Calculated properties

| formula | system | method | remark | relative weight of the specified vibration in the band [%] |
|---|---|---|---|---|
| α-cristobalite SiO₂(101) surface with 4.9 single silanol groups per nm² | band of the bend of OH bonded to Si (mixed with the Si-O stretch of OH bonded to Si; motion of the slab's own bonds; 3 modes per cell) at the reacting site before the step O-H* + Si(nPr)(OMe)3 → O-Si(OMe)3* + C3H8, 1.6 nm² cell | r2SCAN+rVV10 | - | 62 |
| pristine Mo(110) slab | band of the bend of NH bonded to C and two Mo (mixed with the bend of CH bonded to two C and Mo; the 3rd highest in wavenumber of 3 such; one mode per cell) at the reacting site after the step aniline → NHPh* + H* (aniline dissociates at a bond to H), 1.1 nm² cell | r2SCAN+rVV10 | the product may have lower forms | 55 |
| β-Si₃N₄(0001) (NH₂: 6.0 nm⁻², NH: 6.0 nm⁻²) | band of the rock of CH3 bonded to N (mixed with the antisymmetric deformation of CH3 bonded to N; the highest in wavenumber of 3 such; one mode per cell) at the reacting site after the step N-Hf(NH2)(NMe2)2* + NH3 → N-Hf(NH2)2(NMe2)* + HNMe2 (earlier: Hf(NMe2)4 binds at N-H and loses NMe2 as HNMe2, then NH3 replaces the grafted group's NMe2 with NH2, releasing HNMe2), 1.5 nm² cell | r2SCAN+rVV10 | the product may have lower forms | 70 |